Compound  Symmetry  measured  Theory  Magnetic moment [μB/atom]
alpha-manganese arsenide  -  saturation moment per atom 1.65 μB (0 K, absolute saturation)  PBE  1.4
VNbO4  I41md  -  PBEsol  0.3